DFT results

Crystal & Symmetry & Functional & Average volume per atom [Å^3/atom] \\
\hline
PtNi & R-3m & r²SCAN & 13 \\
Pt2Co5NiGe4 & Fmm2 & GGA-PBEsol & 13 \\